Simulation summary

According to PBEsol, Li2HF in C2/m has a hole mass (harmonic mean over directions) of 1.407 m_e, a shear modulus (Hill average) of 46.81 GPa, a Young's modulus (Hill average) of 108.3 GPa, a highest zone-centre vibration of the computed cell of 1005 cm⁻¹, an energy of mixing from LiF and LiH in the Fm-3m structure of 21.15 meV/atom and a Poisson's ratio (Hill average) of 0.157. At the PBEsol level, NaLiBe2P2 in P-3m1 shows a hole mass (harmonic mean over directions) of 0.448 m_e, a shear modulus (Hill average) of 42.86 GPa, a Young's modulus (Hill average) of 102.1 GPa, an elastic constant C11 of 198.3 GPa and an elastic constant C12 of 45.41 GPa. According to r²SCAN, BaSeBr in No. 71 has a hole mass (harmonic mean over directions) of 1.985 m_e. At the mTASK level, RaPbSeO6 in No. 149 (remark: doubtful) shows a hole mass (harmonic mean over directions) of 4.370 m_e. At the PBEsol level, Au2Al2SeS3 in P1 shows a hole mass (harmonic mean over directions) of 0.346 m_e, a shear modulus (Hill average) of 32.95 GPa, a Young's modulus (Hill average) of 86.86 GPa, a highest zone-centre vibration of the computed cell of 435.7 cm⁻¹, an energy of mixing from AuAlS2 and AuAlSe2 in the P2/c structure of 6.763 meV/atom and a Poisson's ratio (Hill average) of 0.318. According to r²SCAN, Rb2CaMgAs2 in No. 115 (remark: doubtful) has a hole mass (harmonic mean over directions) of 1.790 m_e. At the GAM level, SrSc2Te4 in No. 10 shows a hole mass (harmonic mean over directions) of 0.290 m_e, a shear modulus (Hill average) of 17.66 GPa, a Young's modulus (Hill average) of 43.94 GPa, a highest zone-centre vibration of the computed cell of 217.9 cm⁻¹, a Poisson's ratio (Hill average) of 0.244 and a longitudinal speed of sound in a polycrystal of 3.378 km/s. At the SCAN+rVV10 level, YSi2NbO8 in No. 82 shows a hole mass (harmonic mean over directions) of 1.580 m_e. At the PBEsol level, CsRbLi3I5 in No. 8 shows a hole mass (harmonic mean over directions) of 0.882 m_e, a shear modulus (Hill average) of 6.14 GPa, a Young's modulus (Hill average) of 15.80 GPa, a highest zone-centre vibration of the computed cell of 311.9 cm⁻¹, an energy of mixing from Cs2Li3I5 and Rb2Li3I5 in the C2/m structure of 0.862 meV/atom and a Poisson's ratio (Hill average) of 0.286. At the PBEsol+D3(BJ) level, Cd2HgZnSe2S2 in No. 25 shows a hole mass (harmonic mean over directions) of 0.183 m_e and an energy of mixing from Cd2HgZnSe4 and Cd2HgZnS4 in the Pmm2 structure of 7.673 meV/atom. At the HSE06 level, SrPb4Se2S3 in No. 71 shows a hole mass (harmonic mean over directions) of 0.193 m_e, a highest zone-centre vibration of the computed cell of 226.1 cm⁻¹ and an energy of mixing from SrPb4Se5 and SrPb4S5 in the Immm structure of 16.18 meV/atom. At the LDA level, Cd3HgS3Se in No. 160 shows a hole mass (harmonic mean over directions) of 0.113 m_e, a shear modulus (Hill average) of 17.23 GPa, a Young's modulus (Hill average) of 47.33 GPa, an elastic constant C11 of 91.07 GPa and an elastic constant C12 of 50.93 GPa.